Simulation summary

When the band of the Si-O stretch of OH bonded to Si (mixed with the motion of the slab's own bonds; bend of OH bonded to Si; the higher in wavenumber of 2 such; 4 modes per cell) at the reacting site before the step Ga-O-H* + HfCl4 → Ga-O-HfCl3* + HCl (earlier: GaMe3 binds at O-H and loses Me as CH4, then H2O replaces the grafted group's Me with OH, releasing CH4 (twice)) on α-cristobalite SiO2(101) with 4.9 single silanols per nm² (1.6 nm² cell) is calculated with DFT (PBEsol) (remark: such values missed their lab check in r2SCAN+rVV10; another conformer than in r2SCAN+rVV10), the ω_harm (intensity-weighted mean) is 967 1/cm.